We ran r²SCAN+U on Ca₃Fe₉O₁₆ (Cm) and found that its D_calc is 4.38 g/cm³ and its ΔE vs. competing phases is 74 meV atom⁻¹.